{"formula": "Co2Pt2NiAl", "sg": "P4mm, no. 99", "case": "(1 1 0) slab, 3.8 Å thick", "xc": "EAM (force field)", "surface energy [J/m^2]": 2.20}
{"formula": "CoTi2Se4", "sg": "C2/m", "case": "(110) surface, 10.0 Å film", "xc": "SevenNet-0 (machine-learned potential)", "surface energy [J/m^2]": 0.44}
{"formula": "Cs3K2AuAs2", "sg": "R-3m, no. 166", "case": "(11-20) slab, 14.9 Å thick", "xc": "PET-MAD-S 1.6 (machine-learned potential)", "surface energy [J/m^2]": 0.34}
{"formula": "CsIF", "sg": "I4/mmm", "case": "(110) surface, 6.2 Å film", "xc": "SevenNet-l3i5+D3(BJ) (machine-learned potential)", "surface energy [J/m^2]": 0.14}